crystal & space group & case & functional & Seebeck coefficient α for a doping density of 1e+18/cm³ at 900 K [uV/K] & Seebeck coefficient α for a doping density of 1e+19/cm³ at 900 K [uV/K] & Seebeck coefficient α for a doping density of 1e+20/cm³ at 900 K [uV/K] & Seebeck coefficient α for a doping density of 1e+21/cm³ at 900 K [uV/K] \\
\hline
Ba$_2$SnTe$_3$ & C2/c & electrons & HSE06 + SOC & -677 & -479 & -284 & -114 \\
LaBS$_3$ & Pna2$_1$ & electrons & r²SCAN + SOC & -800 & -602 & -403 & -203 \\